Calculations on tungsten at the Σ3 (110) twist boundary in body-centered cubic molybdenum (area per solute atom of 0.84 nm²) with GGA-PBEsol (remark: the same calculation in r2SCAN missed its lab check) yield a minimum segregation energy over all sites, relative to a substitutional site in bulk Mo (negative if bound) of 0.01 eV.